First-principles data

rhombohedral ordered Cd0.5Hg0.5S(11-20) (#160), 6.2 Å film
functional: HSE06@PBE
computed bandgap: 2.2 eV

4H-Ge (P63/mmc), (0001) surface, 6.6 Å film, hydrogen-capped
functional: DFT (PBEsol)
ionisation energy: 4.6 eV

orthorhombic ordered Mg0.5CdZn0.5SO (#38), phosphorus atom occupying a sulfur lattice site (next to 2 Zn), 1 in 8
functional: DFT (LDA)
remark: doubtful: the moment doesn't fit the electron count, so bands are partly filled on this k-mesh
net magnetic moment of the simulation cell (spin only): 0.801 Bohr magnetons
largest on-site spin moment: 0.346 Bohr magnetons

KSbS2 (C2/c), (001) surface, 8.9 Å film
functional: PBE+D3(BJ)
remark: doubtful: it includes the strain energy of another functional's geometry
surface energy: 0.3 J/m²

monoclinic Ti4CN3(010) (#12), 7.5 Å film
functional: SevenNet-0 (machine-learned potential)
surface energy: 2.8 J/m²

tetragonal ordered Mg0.6Zn0.4O(110) (#139), 8.5 Å film
functional: DFT (PBE)
ionisation energy: 4.9 eV

monoclinic ordered WAsI0.25Br0.75 (#6)
functional: PET-OMAD-S (machine-learned potential)
remark: doubtful: it includes the strain energy of another functional's geometry
alloy formation enthalpy from the Pm parent compounds WAsI and WAsBr: 5.128 meV atom⁻¹

tetragonal SnCuS2 (#99)
functional: rSCAN
remark: doubtful: the k-mesh, or the interpolation on it, may be too coarse
mean density of states in a window of roughly ±0.2 eV centred on EF: 0.366 states/eV per atom